Computed values

With r2SCAN, we obtain for rhombohedral Ba2Pd6SbP [R-3m] a formation energy from the elements of -0.8 eV atom⁻¹.

With r2SCAN, we obtain for trigonal ZrAgB [P-3m1] an unscreened Drude plasma energy of 2.77 eV, a minimum Drude plasma frequency over polarization directions of 2.07 eV, an energy of the lowest plasmon mode of 15.83 eV, a plasmonic FOM (−Re ε/Im ε) at 633 nm of 0.52, a solar energy absorption of an opaque layer of 41 % and a light transmittance τ_v of a 10 nm layer of 34 %.

With r2SCAN, we obtain for tetragonal Cs3AgF5 [P4/mbm] a minimum Ag–F interatomic distance of 2.06 angstrom and a minimum Cs–F interatomic distance of 2.89 angstrom.

With r²SCAN+rVV10, we obtain for monoclinic Rb2KGdI6 [C2] a calculated bandgap energy of 2.7 eV.